First-principles data

the gas-phase dissociative ionization e⁻ + IrOCl3 → IrCl3 + O⁺ + 2 e⁻ by r2SCAN-D4//ωB97X-D3(BJ) (remark: not checked against measurements) → 0 K thermochemical threshold energy 17.86 eV
dissociative electron ionisation of an isolated YO molecule (products: Y, O⁺, 2 e⁻) by PBE0-D3(BJ)//ωB97X-D3(BJ) (remark: not checked against measurements; an atom's spin-orbit lowering may be too small) → 0 K thermochemical threshold energy 20.96 eV
neutral Cl loss channel in DEA to gaseous GaCl<sub>3</sub>(OH<sub>2</sub>) leaving GaCl<sub>2</sub>(OH<sub>2</sub>)⁻ as a loosely bound complex by r2SCAN-D4//ωB97X-D3(BJ) (remark: not checked against measurements) → 0 K thermochemical threshold energy 1.45 eV
gas-phase dissociative ionization e⁻ + Ga(O)Me → GaMe⁺ + O + 2 e⁻ by PBE0-D3(BJ)//ωB97X-D3(BJ) (remark: not checked against measurements) → 0 K thermochemical threshold energy 11.98 eV
the gas-phase dissociative ionization e⁻ + AlCl2(NMe3) → AlCl(NMe3) + Cl⁺ + 2 e⁻ by ωB97M-V//ωB97X-D3(BJ) (remark: not checked against measurements) → 0 K thermochemical threshold energy 16.60 eV
gas-phase dissociative electron attachment e⁻ + Nb(NtBu)H2 → NbH2 + NtBu⁻ by B2GP-PLYP-D3(BJ)//ωB97X-D3(BJ) (remark: not checked against measurements) → 0 K thermochemical threshold energy 5.80 eV
the gas-phase dissociative electron attachment e⁻ + Ge(O)Me2 → GeMe2 + O⁻ by r2SCAN-D4//ωB97X-D3(BJ) (remark: not checked against measurements; a structure keeps a stray imaginary mode) → 0 K thermochemical threshold energy 3.44 eV
gas-phase dissociative electron attachment e⁻ + HfF4(thf) → HfF3(thf)⁻ + F, thf: tetrahydrofuran by ωB97M-V//ωB97X-D3(BJ) (remark: not checked against measurements) → 0 K thermochemical threshold energy 6.51 eV
the gas-phase dissociative ionization e⁻ + Sn(NHMe)(NEtMe) → Sn(NHMe)⁺ + NEtMe + 2 e⁻ by r2SCAN-D4//ωB97X-D3(BJ) (remark: not checked against measurements) → 0 K thermochemical threshold energy 9.00 eV
gas-phase ion-pair formation e⁻ + GeH2(NH2) → GeH2⁺ (as loosely held pieces) + NH2⁻ + e⁻ by PBE0-D3(BJ)//ωB97X-D3(BJ) (remark: not checked against measurements) → 0 K thermochemical threshold energy 10.86 eV
the gas-phase dissociative electron attachment e⁻ + TiCl3(NMe2) → TiCl3⁻ + NMe2 by r2SCAN-D4//ωB97X-D3(BJ) (remark: not checked against measurements) → 0 K thermochemical threshold energy 1.34 eV
gas-phase electron-impact dissociative ionization Ga(SH) + e⁻ → Ga⁺ + SH + 2e⁻ by CCSD(T)//ωB97X-D3(BJ) (remark: not checked against measurements) → 0 K thermochemical threshold energy 9.51 eV
gas-phase electron–SnF<sub>3</sub>Cl collision process yielding the SnF<sub>3</sub>⁺ fragment ion, a neutral Cl atom and 2 free electrons by PBE0-D3(BJ)//ωB97X-D3(BJ) (remark: not checked against measurements) → 0 K thermochemical threshold energy 13.65 eV
gas-phase reaction e + GeCl(NH<sub>2</sub>)<sub>3</sub> → Ge(NH<sub>2</sub>)<sub>3</sub> + Cl⁺ + 2e by CCSD(T)//ωB97X-D3(BJ) (remark: not checked against measurements) → 0 K thermochemical threshold energy 17.20 eV
gas-phase reaction e + GeF<sub>2</sub>Br<sub>2</sub> → GeFBr<sub>2</sub> + F⁺ + 2e by B2GP-PLYP-D3(BJ)//ωB97X-D3(BJ) (remark: not checked against measurements) → 0 K thermochemical threshold energy 22.42 eV
gas-phase reaction e + SrF<sub>2</sub> → SrF + F⁺ + 2e by ωB97M-V//ωB97X-D3(BJ) (remark: not checked against measurements) → 0 K thermochemical threshold energy 23.37 eV
the gas-phase ion-pair formation e⁻ + Zn(NEt2) → Zn⁺ + NEt2⁻ + e⁻ by CCSD(T)//ωB97X-D3(BJ) (remark: not checked against measurements) → 0 K thermochemical threshold energy 9.29 eV
the gas-phase dissociative electron attachment e⁻ + AlH2Et → AlHEt⁻ + H by ωB97M-V//ωB97X-D3(BJ) (remark: not checked against measurements) → 0 K thermochemical threshold energy 2.62 eV
the gas-phase dissociative electron attachment e⁻ + ZrClI → ZrI⁻ + Cl by PBE0-D3(BJ)//ωB97X-D3(BJ) (remark: not checked against measurements) → 0 K thermochemical threshold energy 4.18 eV
reaction IrOF<sub>3</sub>(g) + e⁻ → IrOF<sub>2</sub>⁺(g) + F⁻(g) + e⁻ by ωB97M-V//ωB97X-D3(BJ) (remark: not checked against measurements) → 0 K thermochemical threshold energy 10.03 eV
the gas-phase ion-pair formation e⁻ + SnMe → Sn⁺ + CH3⁻ + e⁻ by CCSD(T)//ωB97X-D3(BJ) (remark: not checked against measurements) → 0 K thermochemical threshold energy 9.30 eV
gas-phase electron–CHCl<sub>2</sub>Br collision process yielding the CCl<sub>2</sub>Br⁺ fragment ion, a neutral H atom and 2 free electrons by B2GP-PLYP-D3(BJ)//ωB97X-D3(BJ) (remark: this method's mean absolute error is over its lab check's limit) → 0 K thermochemical threshold energy 11.77 eV
the gas-phase dissociative ionization e⁻ + ClO2F → ClOF + O⁺ + 2 e⁻ by PBE0-D3(BJ)//ωB97X-D3(BJ) (remark: not checked against measurements) → 0 K thermochemical threshold energy 16.95 eV
formation of the SiCl<sub>3</sub>⁺/OH⁻ ion pair in electron collisions with free SiCl<sub>3</sub>(OH) molecules by CCSD(T)//ωB97X-D3(BJ) (remark: not checked against measurements) → 0 K thermochemical threshold energy 11.63 eV
gas-phase reaction e + SiClBrI<sub>2</sub> → SiBrI<sub>2</sub> + Cl⁺ + 2e by r2SCAN-D4//ωB97X-D3(BJ) (remark: not checked against measurements) → 0 K thermochemical threshold energy 17.24 eV
the gas-phase dissociative electron attachment e⁻ + AsH2(OtBu) → AsH2⁻ + OtBu by PBE0-D3(BJ)//ωB97X-D3(BJ) (remark: not checked against measurements) → 0 K thermochemical threshold energy 1.50 eV
H⁻ formation from gas-phase HCl by electron attachment with loss of atomic Cl by CCSD(T)//ωB97X-D3(BJ) (remark: not checked against measurements) → 0 K thermochemical threshold energy 3.64 eV
gas-phase dissociative electron attachment e⁻ + MoO2EtCl → MoO2Et⁻ (rearranged) + Cl by ωB97M-V//ωB97X-D3(BJ) (remark: not checked against measurements) → 0 K thermochemical threshold energy 1.49 eV
gas-phase dissociative electron attachment e⁻ + MoO2Cl2(py) → MoOCl2(py)⁻ + O, py: pyridine by r2SCAN-D4//ωB97X-D3(BJ) (remark: not checked against measurements) → 0 K thermochemical threshold energy 4.08 eV
gas-phase dissociative electron attachment e⁻ + MoMeCl2 → MoMeCl⁻ + Cl by B2GP-PLYP-D3(BJ)//ωB97X-D3(BJ) (remark: not checked against measurements) → 0 K thermochemical threshold energy 2.63 eV
gas-phase dissociative ionization e⁻ + Ti(OtBu)2 → Ti(OtBu) + OtBu⁺ (rearranged) + 2 e⁻ by ωB97M-V//ωB97X-D3(BJ) (remark: not checked against measurements; a ground state's spin is unsure) → 0 K thermochemical threshold energy 10.77 eV
gas-phase dissociative ionization e⁻ + NbEtCl4 → NbCl4⁺ + C2H5 + 2 e⁻ by r2SCAN-D4//ωB97X-D3(BJ) (remark: not checked against measurements) → 0 K thermochemical threshold energy 9.10 eV